Simulation summary

We ran DFT-r2SCAN on tetragonal Fe5Al2Si (I4/mmm, #139) and found that its highest magnetic moment on any atom is 2.71 μB, its saturation magnetic polarisation Js is 0.00 T, its abs(P(EF)) is 0.00 % and its E(lowest non-FM order) − E(FM) is -17 meV per magnetic atom.

We ran r2SCAN+rVV10 on In16Nb15WO48 (P1) (remark: the magnetic order is undecided) and found that its highest magnetic moment on any atom is 0.23 μB and its saturation magnetic polarisation Js is 0.01 T.

We ran r2SCAN+rVV10 on Na3Os4O12 (Im-3) and found that its highest magnetic moment on any atom is 0.85 μB, its saturation magnetic polarisation Js is 0.00 T, its abs(P(EF)) is 0.00 % and its E(lowest non-FM order) − E(FM) is -121 meV per magnetic atom.

We ran DFT-r2SCAN on triclinic Fe4Al3Si (P-1, #2) and found that its highest magnetic moment on any atom is 2.61 μB, its saturation magnetic polarisation Js is 0.00 T, its abs(P(EF)) is 0.00 % and its E(lowest non-FM order) − E(FM) is -36 meV per magnetic atom.

We ran DFT-r2SCAN on cubic Ca3V5O12 (Ia-3d, #230) and found that its highest magnetic moment on any atom is 1.69 μB, its saturation magnetic polarisation Js is 0.34 T and its E(lowest non-FM order) − E(FM) is 23 meV per magnetic atom.

We ran DFT-r2SCAN on monoclinic Ce2PbC2 (C2/c, #15) and found that its highest magnetic moment on any atom is 0.63 μB, its saturation magnetic polarisation Js is 0.00 T, its abs(P(EF)) is 0.00 % and its E(lowest non-FM order) − E(FM) is -18 meV per magnetic atom.

We ran DFT-r2SCAN on hexagonal Hf2Mn3Ge (P63/mmc, #194) and found that its highest magnetic moment on any atom is 3.15 μB, its saturation magnetic polarisation Js is 0.00 T, its abs(P(EF)) is 0.00 % and its E(lowest non-FM order) − E(FM) is -75 meV per magnetic atom.

When CrZr8Si7O32 (I-4) is calculated with PBE0 (remark: the magnetic order is undecided), the highest magnetic moment on any atom is 1.53 μB and the saturation magnetic polarisation Js is 0.05 T.